r2SCAN-D4//rev-vdW-DF2 gives solid Mn(C17H29)(C13H23) (C17H29 has SMILES CC(C)(C)c1cc(C(C)(C)C)[c-](C(C)(C)C)c1, C13H23 has SMILES C=C(C=C([CH2-])C(C)(C)C)C(C)(C)C) (molecular crystal, space group P21/c, 4 formula units per primitive cell) (remark: the same calculation in rev-vdW-DF2 missed its lab check on differences between like compounds) a sublimation energy at 0 K without ZPE of 133.3 kJ/mol, a ΔH_subl at 298 K (est., static energy less 2RT) of 128.3 kJ/mol and a D4 vdW part of the vibrationless sublimation energy of 102.7 kJ/mol.
RPBE//r2SCAN+rVV10 gives the reaction O-InMe2* + O3 → O-InMe(OOOMe)* (oxidant's insertion; following O-H* + InMe3 → O-InMe2* + CH4; the grafted In is bonded to one O and one OH of the surface) on bixbyite-structure In2O3(111) surface hydroxylated with 3.4 bridge-bonded OH per nm² (1.78 nm² cell) (remark: not checked against measurements; a barrierless path may exist; one determinant describes ozone poorly; the saddle may be that of another motion) a relative energy of the transition state (zero = separated reactants) of -0.11 eV and a reverse barrier from an intermediate of 2.10 eV.
PW6B95-D3(BJ)//ωB97X-D3(BJ) predicts that the gas-phase insertion reaction of SiHCl with SiCl(CH3)3 giving CH3Si(CH3)2SiHCl2 (remark: the same calculation in ωB97M-V missed its lab check on activation energies) has a 298 K activation enthalpy for the singlet channel measured from the separated-reactant asymptote of 4.0 kJ/mol.
ωB97M-V//r2SCAN+rVV10 gives W(CO)6 on Cl-terminated Si(111), all top-layer Si dangling bonds capped by Cl (coverage 0.87 per nm², intact) (remark: not checked against measurements) an electronic adsorption energy ΔE_ads, exothermic negative of -0.36 eV.
HISS predicts that W_In in zinc-blende indium phosphide (F-43m) (net spin 2 μB at charge +1 and 1 μB at charge 0) (remark: such values missed their lab check) has an E_em for electron capture at q = +1 (vertical, if radiative) of 0.24 eV, a vertical optical ionization energy, electron to the conduction band, initial charge state 0 of 0.45 eV, a vertical emission energy for radiative capture of a hole by the defect in charge state 0 of 1.28 eV and a vertical hole photoionization energy of the defect in charge state +1 of 1.49 eV.
LAK on r2SCAN geometries predicts that an O atom (bonded to 3 In and 1 Ga; 2.61 Å from the defect) at an O vacancy holding one H (charge -1; as H on metal; the missing O was bonded to 2 Ga; nearest metals Ga at 1.4 Å, Ga at 1.7 Å, Ga at 2.6 Å, In at 2.9 Å and In at 3.5 Å) in amorphous In-Ga mixed oxide with a molar In-to-Ga ratio of 1:2 (remark: such values missed their lab check; a learned potential made the glass; metals trap two of the electrons, and in HSE06 such forms are almost never as stable as charge +1) has a nuclear quadrupole coupling constant C_Q of ¹⁷O of 3.36 MHz.
transition-state theory with Eckart tunneling on PBE0-D3(BJ)//ωB97X-D3(BJ) predicts that the reaction of W(CH3)6 with Si2H6 to form W(SiH3)(CH3)5 and SiH3CH3 in the gas phase (remark: not checked against measurements; part of the path wasn't followed, so the barrier may be higher) has a log10 of the high-pressure-limit rate constant (cm³ molecule⁻¹ s⁻¹) at 100 °C of -34.6, a log10 of the high-pressure-limit rate constant (cm³ molecule⁻¹ s⁻¹) at 200 °C of -30.9, a log10 of the high-pressure-limit rate constant (cm³ molecule⁻¹ s⁻¹) at 300 °C of -28.5 and a log10 of the high-pressure-limit rate constant (cm³ molecule⁻¹ s⁻¹) at 400 °C of -26.8.
PBEsol on rescaled r2SCAN geometries predicts that a substrate-free layer, 2.29 nm thick, parallel to the (110) plane of cubic osmium monosilicide (OsSi) (Pm-3m) (11 atomic layers, 300 K, current along [1-10]) (remark: not checked against measurements) has a ballistic conductance per unit width of 12.9 G₀/nm, a conductance per unit cross-section in the ballistic limit of 0.439 ×10¹⁵ S/m², a conductance per unit cross section relative to bulk in the ballistic limit of 0.933 and a conductivity normalised by its bulk value at the same constant τ of 0.573.
HSE06 hybrid DFT gives Ga at the Si site near the Si3N4-on-Al0.25Ga0.75N polar-face interfaces (1.9 Å into the amorphous Si3N4 from interface 1, the metal face, (0001), of Al0.25Ga0.75N against Si3N4, at a site bonded to 4 N) (remark: one site in one model; the defect moves or rebonds away from this site) a net spin moment, q = +1 of 0.00 μB, a nearest-neighbour distance of the Ga atom (Ga–H), q = +1 of 1.862 angstrom and an IAO partial charge on Ga (charge state +1) of 0.83 e.
DFT (PBEsol) predicts that nitrogen at the coincidence-lattice interface between the (111) face of Cu and the (0001) face of Ti (one solute atom per 0.66 nm², matched at 4:3 surface cells, rotated by 30°, Ti strained by -0.6% and -0.6%) (remark: the same calculation in r2SCAN missed its lab check; an idealized interface, with no sites tried inside the Ti; a lower, rearranged form isn't counted; the conductor would break within itself first) has a Rice-Wang strengthening energy per solute atom (positive = strengthening, negative = embrittling), solute remaining on the Cu surface of 3.18 eV.
TASK predicts that interstitial H near the interface of amorphous Al2O3 on amorphous SiO2 (3.0 Å into the amorphous Al2O3 from interface 1, bonded to 1 O at charge +1, bonded to 2 Al at charge -1) (remark: one site in one model; includes a wider rearrangement of the stack; the H stays a proton, with its electrons on the stack's own atoms; its depth differs with its charge; the same calculation in HSE06 missed its lab check) has an effective Hubbard correlation energy U of the defect at charge 0 of -2.08 eV.
r2SCAN+rVV10 gives tungsten atom replacing selenium in a free-standing 2H-MoSe2 monolayer a lowest-energy charge state for a mid-gap Fermi level of 0.00 e.
HSE06 hybrid DFT predicts that C on O's site next to a vacancy of O in monoclinic HfO2 (P21/c) (on the O site with 4 Hf neighbours at a mean 2.20 Å and the O site with 3 Hf neighbours at a mean 2.08 Å, net spin 0 μB at charge 0 and 1 μB at charge -1) has a mass-weighted atomic displacement between the relaxed 0 and -1 charge states of 3.34 amu^½ Å and a maximum atomic displacement between charge states 0 and -1 of 0.16 angstrom.
HSE06 hybrid DFT gives a C_O-K_i pair in α-quartz silica (charge +1, spin 1, about C1 symmetry, nucleus: O with 2 Si at 1.61 to 1.62 Å, 2.71 Å from the atom with the most spin) a p-orbital spin population in the atom's PAW sphere of 0.032 electrons.
HSE06 hybrid DFT predicts that Ti_B in cubic boron nitride (charge 0, spin 1/2, about D2d symmetry, nucleus: B with 4 N at 1.55 to 1.57 Å, 4.44 Å from the atom with the most spin, mean of 8 alike) (remark: in a test radical the isotropic part was over 25% off the all-electron value) has a ¹¹B Fermi contact term A_iso of 0.33 MHz and an axial part b of the boron-11 hyperfine tensor (where A∥ = a + 2b) of 0.28 MHz.
r2SCAN+rVV10 on rescaled rev-vdW-DF2 geometries gives Sc-terminated ScSi(010) with one Si atom 0.4 Å below the surface replaced by Sb (axes c < a < b, Sb relaxes off the site) (remark: the same calculation in rev-vdW-DF2 missed its lab check on pure metals; run without spin, though it may be magnetic) a substitution energy E_sub with SbH3 gas minus 3/2 H2 as the Sb reservoir and solid Si as the Si reservoir of -1.58 eV.
r2SCAN+rVV10 gives the etch step (*Si)SiCl3 + HCl(g) → *SiH + SiCl4(g) (HCl breaking the last Si-Si back bond; once the site has reacted with 2 HCl) on Cl-terminated Si0.5Ge0.5(100)-(2×1) with one Cl per dimer atom (at the Si that starts bonded to Cl at 2.04, Cl at 2.04, Cl at 2.04 and Si at 2.38 Å, whose 2.38 Å bond breaks, 1.22 nm² cell) (remark: includes the strain of a crowded layer; one random arrangement of the alloy) a zero-point contribution to the activation barrier measured from the adsorbed reactant of -0.07 eV, a vibrational zero-point correction to the saddle-point energy relative to the infinitely separated reactants of -0.05 eV and a ZPE correction to E_ads (before reaction) of 0.03 eV.
r2SCAN meta-GGA predicts that a Si dangling bond (backed by two Si and one O) with added Br near the interface of SiO2 on Si0.75Ge0.25(001) strained to Si (0.8 Å into the Si0.75Ge0.25 from interface 2) (remark: one site in one model; the site was built around H, so may be tight; a lower structure may be missing; not checked against measurements) has a final-minus-initial energy of the passivation reaction, exchanging atoms with molecular Br2, at E_F = E_v + E_g/2 of Si0.75Ge0.25 of -0.51 eV and a passivation reaction energy (negative if exothermic) from HBr, releasing 1/2 H2, Fermi level at mid-gap of Si0.75Ge0.25 of 0.02 eV.
r2SCAN meta-GGA gives molybdenum interstitial in amorphous Ta3N5 (charge +4, Fermi level at mid-gap, mean over cells' lowest sites) (remark: not checked against measurements; a learned potential made the glass) a solution energy relative to bulk Mo of -2.21 eV and an insertion energy relative to an isolated Mo atom of -7.82 eV.
RPBE on r2SCAN+rVV10 geometries predicts that a shorted capacitor of polar (Pca21) ZrO2 (001) between Co-ended CoSi2(001) electrodes (8 cation planes thick, fluorite-type CoSi2 strained to fit the film, abrupt single-domain model, polarization counted from cubic fluorite, polarized from bottom to top, with one O moved from the film's outermost layer into the electrode at the top interface, one per 53 Å², neutral cell) (remark: the same calculation in r2SCAN+rVV10 missed its lab check) has an energy to transfer that O atom into the electrode of 3.11 eV.
DFT-LDA gives the Ruddlesden-Popper phase Ca4Hf3O10 ((001) film at 0% biaxial strain, space group P21/c, the ideal Ruddlesden-Popper cell's axes a ≤ b, single domain at 0 K and fixed strain) (remark: not checked against measurements; the Ruddlesden-Popper cell can't hold tilts that may lower it) a smallest eigenvalue of the static dielectric tensor of 20.7, a median eigenvalue of the static permittivity tensor ε_s of 24.2 and a largest eigenvalue of the static dielectric tensor of 25.3.
PBE0-D3(BJ)//ωB97X-D3(BJ) gives the gas-phase ion-pair formation e⁻ + Ru(NMe2)2 → Ru(NMe2)⁻ + NMe2⁺ (rearranged) + e⁻ (remark: not checked against measurements) a 0 K thermochemical limit for the reaction of 8.08 eV.
r2SCAN meta-GGA predicts that an O atom (bonded to 1 In, 1 Ga and 2 Zn; 3.04 Å from the defect) at an O vacancy holding one H (charge -1; as H on metal; the missing O was bonded to 3 In and 1 Zn; nearest metals In at 1.8 Å, In at 2.1 Å, Zn at 2.2 Å, In at 2.3 Å and Ga at 3.2 Å) in amorphous In-Ga-Zn oxide (In:Ga:Zn = 2:1:1) (remark: not checked against measurements; a learned potential made the glass; it may ionize in a larger cell; metals trap two of the electrons, and in HSE06 such forms are almost never as stable as charge +1; without the cell's charged background, about 0.2 eV higher per unit of positive charge; with the core hole its sign may differ) has an initial-state O 1s core-level shift (CLS) from the mean O binding energy in the defect-free film of -0.30 eV and an initial-state contribution to the O 1s binding energy shift, referenced to the same atom with no defect present of -0.02 eV.
RPBE at r2SCAN's lattice predicts that a C_O-W_Hf pair in HZO (HfZrO4) (Pc) (polar orthorhombic phase, Hf and Zr in alternate (001) planes, charge -1, at a 3-fold site of O, C1 symmetry) has a d(C–W) at the defect of 1.814 angstrom.